Compound, Space group, Case, Functional, E_vac − E_CBM [eV]
NaAlSe2, I4/mcm, "(100) surface, 3.8 Å film", HISS, 2.76